Calculations on cubic PtTl$_4$ (space group #229) (external pressure of 2 GPa) with MACE-MPA-0 (machine-learned potential) yield a G$_H$ of 4.73 GPa, a Hill-averaged Young's modulus of 13.70 GPa, a c$_{11}$ of 71.51 GPa, a c$_{12}$ of 30.62 GPa, a c$_{44}$ of 0.57 GPa and a Hill-averaged Poisson ratio of 0.448. Calculations on trigonal PbSiGe$_2$ (space group #156) with PBE yield an E$_{form}$ of 0.24 eV atom⁻¹. Calculations on trigonal SnPb$_2$SeTe$_2$ (space group #164) (ε_[11$\bar{2}$0] = +2.4%, uniaxial) with PBEsol yield a volume of 31.2 Å^3/atom. Calculations on hexagonal LaNi$_4$Cu (space group #187) with PBE yield a net magnetic moment μ of 0.14 Bohr magnetons per atom.